Simulation summary

| crystal | case | method | remark | result |
|---|---|---|---|---|
| clean Cu(111) surface | band of the antisymmetric deformation of CH3 bonded to C (2 modes per cell) at the reacting site after the step EtSH → SEt* + H* (EtSH dissociates at a bond to H), supercell cross-section 0.9 nm² | r2SCAN+rVV10 | such values missed their lab check in r2SCAN+rVV10; the product may have lower forms | harmonic wavenumber of the lowest mode in the band 1462 cm-1; highest harmonic frequency in the band 1470 cm-1 |
| hydroxylated wurtzite ZnO(0001), with 5.6 bridging OH per nm² | band of the umbrella of CH3 bonded to Si (3 modes per cell) at the reacting site after the step O-H* + SiMe3(NMe2) → O-SiMe3* + HNMe2, 1.1 nm² cell | r2SCAN+rVV10 | such values missed their lab check in r2SCAN+rVV10; the slab has an unscreened polarization field; the product may have lower forms | harmonic wavenumber of the lowest mode in the band 1244 cm-1; highest harmonic frequency in the band 1261 cm-1; vibrational wavenumber (harmonic, probing field normal to the surface) 1258 cm-1; infrared absorption wavenumber (harmonic approx., in-plane field) 1248 cm-1 |
| (2×1)-reconstructed Ge(100) surface with each dimer atom capped by a single H | band of the C-H stretch of CH3 bonded to N (the lower in wavenumber of 2 such; 2 modes per cell) at the reacting site after the step Ge-H* + SiMe3(NMe2) → Ge-NMe2* + SiHMe3, supercell cross-section 1.3 nm² | r2SCAN+rVV10 | the product may have lower forms | harmonic wavenumber of the lowest mode in the band 2897 cm-1; highest harmonic frequency in the band 2929 cm-1; vibrational wavenumber (harmonic, probing field normal to the surface) 2929 cm-1; infrared absorption wavenumber (harmonic approx., in-plane field) 2907 cm-1 |
| OH-terminated amorphous SiO2 (4.1 OH nm⁻²) | band of the Si-O stretch of OH bonded to Si (mixed with the motion of the slab's own bonds; bend of OH bonded to Si; the higher in wavenumber of 2 such; 3 modes per cell) at the reacting site after the step O-H* + O-MoCl4* → (O)2MoCl3* + HCl (earlier: MoCl5 binds at O-H and loses Cl as HCl), supercell cross-section 1.5 nm² | r2SCAN+rVV10 | such values missed their lab check in r2SCAN+rVV10; one small patch, and a learned potential made the glass; the product may have lower forms | harmonic wavenumber of the lowest mode in the band 977 cm-1; highest harmonic frequency in the band 998 cm-1 |
| AlN(10-10) with 1 ML NH2 atop surface Al and 1 ML H atop surface N (one per site) | band of the C-H stretch of CH2 bonded to C and N (the 3rd highest in wavenumber of 3 such; 4 modes per cell) at the reacting site after the step N-H* + Hf(NEtMe)4 → N-Hf(NEtMe)3* + HNEtMe, supercell cross-section 0.9 nm² | r2SCAN+rVV10 | noisy force constants; the product may have lower forms | harmonic wavenumber of the lowest mode in the band 2857 cm-1; highest harmonic frequency in the band 2933 cm-1; vibrational wavenumber (harmonic, probing field normal to the surface) 2908 cm-1; infrared absorption wavenumber (harmonic approx., in-plane field) 2891 cm-1 |
| (2×1)-reconstructed Si(100) surface with each dimer atom capped by a single H | band of the antisymmetric deformation of CH3 bonded to O (3 modes per cell) at the reacting site after the step Si-H* + Si(nPr)(OMe)3 → Si-Si(nPr)(OMe)2* + MeOH, supercell cross-section 1.2 nm² | r2SCAN+rVV10 | the product may have lower forms | harmonic wavenumber of the lowest mode in the band 1478 cm-1; highest harmonic frequency in the band 1487 cm-1 |
| Si0.5Ge0.5(100), with OH on each dimer's Si and H on its Ge, on alternate sides of the row | band of the bend of GeH bonded to three Si (mixed with the bend of GeH bonded to two Ge and Si; 2 modes per cell), 1.2 nm² cell | r2SCAN+rVV10 | one random arrangement of the alloy | harmonic wavenumber of the lowest mode in the band 549 cm-1; highest harmonic frequency in the band 574 cm-1 |
| GaN(10-10) with 1 ML NH2 atop surface Ga and 1 ML H atop surface N (one per site) | band of the wag of NH2 bonded to Ga (mixed with the rock of NH2 bonded to Ga; 6 modes per cell), supercell cross-section 1.0 nm² | r2SCAN+rVV10 | - | harmonic wavenumber of the lowest mode in the band 689 cm-1; highest harmonic frequency in the band 707 cm-1 |
| clean Ru(0001) surface | band of the in-plane vibration of H bonded to three Ru (2 modes per cell) at the reacting site before the step Br* + H* → HBr (earlier: HBr dissociates at a bond to H), supercell cross-section 1.0 nm² | r2SCAN+rVV10 | such values missed their lab check in r2SCAN+rVV10 | harmonic wavenumber of the lowest mode in the band 788 cm-1; highest harmonic frequency in the band 815 cm-1 |
| β-Si3N4(0001) covered with NH2 (6.0 nm⁻²) and NH (6.0 nm⁻²) | band of the antisymmetric N-H stretch of weakly hydrogen-bonded NH2 bonded to Si (4 modes per cell) at the reacting site before the step N-MoF5* + NH3 → N-MoF4(NH2)* + HF (earlier: MoF6 binds at N-H and loses F as HF; one surface proton had also moved), supercell cross-section 1.5 nm² | r2SCAN+rVV10 | such values missed their lab check in r2SCAN+rVV10 | harmonic wavenumber of the lowest mode in the band 3587 cm-1; highest harmonic frequency in the band 3631 cm-1 |
| clean Si0.75Ge0.25(001)-2×1 | band of the bend of SiH bonded to Ge and two Si (2 modes per cell) at the reacting site after the step GeH4(g) → GeH3* + H* (at the two atoms of one dimer (bare Si and bare Si)), supercell cross-section 2.4 nm² | r2SCAN+rVV10 | the product may have lower forms | harmonic wavenumber of the lowest mode in the band 608 cm-1; highest harmonic frequency in the band 620 cm-1 |
| OH-terminated amorphous InGaZnO4 (6.9 OH nm⁻²) | band of the O-H stretch of OH bonded to Ga and In (2 modes per cell), supercell cross-section 1.2 nm² | r2SCAN+rVV10 | such values missed their lab check in r2SCAN+rVV10; one small patch, and a learned potential made the glass | harmonic wavenumber of the lowest mode in the band 3771 cm-1; highest harmonic frequency in the band 3804 cm-1; vibrational wavenumber (harmonic, probing field normal to the surface) 3793 cm-1; infrared absorption wavenumber (harmonic approx., in-plane field) 3781 cm-1 |
| H-covered 3C-SiC(001)-2×1 | band of the bend of SiH bonded to two C and Si (the higher in wavenumber of 2 such; 3 modes per cell) at the reacting site before the step CH3(g) + H* → CH4(g) (at a surface Si atom), supercell cross-section 1.5 nm² | r2SCAN+rVV10 | less sure, as it couples to atoms that were held | harmonic wavenumber of the lowest mode in the band 722 cm-1; highest harmonic frequency in the band 752 cm-1 |
| hydroxylated α-Al2O3(0001) with a bridging OH density of 15.3 nm⁻² | band of the Al-O stretch of OH bonded to two Al (mixed with the motion of the slab's own bonds; 3 modes per cell) at the reacting site after the step O-H* + HfCl4 → O-HfCl3* + HCl, supercell cross-section 1.4 nm² | r2SCAN+rVV10 | such values missed their lab check in r2SCAN+rVV10; the product may have lower forms; less sure, as it couples to atoms that were held | harmonic wavenumber of the lowest mode in the band 690 cm-1; highest harmonic frequency in the band 710 cm-1; vibrational wavenumber (harmonic, probing field normal to the surface) 704 cm-1; infrared absorption wavenumber (harmonic approx., in-plane field) 699 cm-1 |
| zinc-blende ZnS(110), with one H2S for each top Zn, a third of them split into SH and H | band of the wag of SH2 bonded to Zn (the lower in wavenumber of 2 such; 3 modes per cell), 1.2 nm² cell | r2SCAN+rVV10 | - | harmonic wavenumber of the lowest mode in the band 496 cm-1; highest harmonic frequency in the band 515 cm-1 |